Calculated properties

Crystal  System  Functional  Remark  log10 of the number of barrier crossings per second per free site from the gas at 1 Torr, 400 °C  lg(k/s⁻¹), adsorbed state → TS, at 100 °C  lg(k/s⁻¹), adsorbed state → TS, at 200 °C  lg(k/s⁻¹), adsorbed state → TS, at 300 °C  lg(k/s⁻¹), adsorbed state → TS, at 400 °C
amorphous SiO2 with 4.1 OH/nm²  reaction O-H* + BCl3 → O-BCl2* + HCl (first ligand exchange), 1.45 nm² supercell  transition-state theory on ωB97M-V//r2SCAN+rVV10  r2SCAN+rVV10 missed its lab check on barriers; one patch of a glass that a learned potential made  4.2  8.3  9.3  9.9  10.4